Computed values

formula; space group; case; functional; remark; true compressive stress at 26% compression [GPa]; true compressive stress at 28% compression [GPa]; true compressive stress at 30% compression [GPa]
zinc oxide; P63mc; wurtzite, uniaxial compression along [2-1-10], all other stress components relaxed; RPBE; past the first instability in r2SCAN; 60.8; 73.0; 87.8